Simulation summary

| Formula | Symmetry | Method | Remark | Formation energy from the elements [eV per atom] |
|---|---|---|---|---|
| TaRu3 | P6_3/mmc | LDA | - | -0.15 |
| KLaGeF6 | P3 | r²SCAN | - | -3.39 |
| Cd2Mg5O7 | R3m | SCAN+rVV10 | doubtful: it includes the strain energy of another functional's geometry | -2.41 |
| RhNi2Zn3 | P4/mmm | HSE06 | - | -0.37 |
| ZrAgIn2 | P4/mmm | TM | - | -0.33 |
| ZnPt2Si2 | C2/m | r2SCAN-L | doubtful: it includes the strain energy of another functional's geometry | -0.44 |
| Ga2C | P6_3/mmc | r²SCAN | - | 0.41 |
| HfTe | P-6m2 | optB88-vdW | - | -0.70 |
| NaBeSb | P6_3/mmc | MACE-MPA-0 (machine-learned potential) | - | -0.18 |
| LaTiAu2Ga | I-4m2 | HSE06 | - | -0.57 |
| MgGaAlSeS2Te | P1 | LDA | doubtful: it includes the strain energy of another functional's geometry | -0.88 |
| ordered Mg0.5Hg0.5S | Pmn2_1 | LDA | - | -0.85 |
| Mg2AgAlS4 | I-42m | PET-OMAD-S (machine-learned potential) | - | -1.10 |
| NbMo5W2 | P-4m2 | PET-OMat-S (machine-learned potential) | - | 0.07 |
| ordered ZrTe0.5Se0.5 | Imma | r2SCAN+D3(BJ) | - | -1.21 |
| Ta2NbGa2 | P4/mbm | HSE06 | - | -0.40 |
| Ga3Al3P2Sb4 | P3m1 | PBEsol | - | -0.14 |
| CaZrZnGa | F-43m | HSE06 | doubtful: it includes the strain energy of another functional's geometry | -0.18 |
| Li2ZnScInSe4S | Cm | PET-OMat-S+D3(BJ) (machine-learned potential) | - | -1.08 |
| BeCd3STe3 | R3m | HSE06 | - | -0.54 |
| magnesium metastannate | C2/m | r²SCAN | - | -2.28 |
| CuHg2AlS4 | I-4 | rev-vdW-DF2 | - | -0.61 |
| TiRe | Pm-3m | r2SCAN+SOC | - | -0.42 |
| Nb2VCN2 | Cm | PBEsol | - | -0.94 |